Computed values

HISS run on LaPt4Pd (space group No. 216) finished: calculated bandgap = 0.0 eV
HSE06+D3 run on InGaS3 (space group No. 36) finished: lowest zone-center optical phonon frequency (negative if imaginary) = 40.37 1/cm
DFT-r2SCAN run on GaB2NSb2 (space group No. 156) (remark: without LO-TO splitting) finished: highest phonon wavenumber at q = 0 (without LO–TO splitting) = 851 1/cm
DFT-r2SCAN run on In5NAs4 (space group No. 160) finished: cell parameter a = 4.172 Å, lattice parameter c = 51.27 Å, density = 5.723 g/cc, average nearest-neighbor distance = 2.497 Å
r2SCAN+D3(BJ) run on La2AlSi2 (space group No. 71) finished: average DOS within approximately ±0.2 eV of the Fermi level = 0.658 states/eV per atom
revM06 run on MgTiN2 (space group No. 166), +1% biaxial strain in the (0001) plane finished: calculated minimum direct band gap = 4.366 eV
DFT-HSE06 run on Sr4Sb3AsH4 (space group No. 8) finished: mh* (harmonic average over directions) = 0.243 mₑ, formation energy referenced to the P21/m phases of SrAsH and SrSbH = 9.852 meV per atom
DFT-PBEsol run on In3PAsSb (space group No. 156) finished: lowest zone-center optical phonon frequency (negative if imaginary) = 24.86 1/cm
DFT-r2SCAN run on RbLiNa2SeS (space group No. 44) finished: density = 2.590 g/cc, average nearest-neighbor distance = 2.704 Å, cell parameter a = 6.705 Å, cell length b = 6.730 Å, lattice parameter c = 14.18 Å, average nearest-neighbor distance at the 9-coordinate Li site = 3.541 Å
OFR2 run on CdSnAsSb (space group No. 160) finished: formation energy from the elements = -0.1 eV/atom
DFT-r2SCAN run on Ga3SnCN3 (space group No. 6) finished: average nearest-neighbor distance at the 4-coordinate Sn site = 2.079 Å
DFT (LDA) run on Ti3Cu2Zn (space group P4/mmm) finished: net magnetic moment μ = 0.2 μ_B/atom
PET-MAD-S 1.6 (machine-learned potential) run on NaIF2 (space group P63/mmc) (remark: without LO-TO splitting) finished: highest phonon wavenumber at q = 0 (without LO–TO splitting) = 471 1/cm
DFT-r2SCAN run on TiRu2IrAl2 (space group Cmmm) finished: formation energy from the elements = -0.9 eV/atom
DFT-HSE06 run on CaZnPN (space group No. 129) (remark: without LO-TO splitting) finished: highest phonon wavenumber at q = 0 (without LO–TO splitting) = 931 1/cm
DFT-r2SCAN run on AgCu7 (space group Fm-3m) finished: atomic volume = 12 Å^3/atom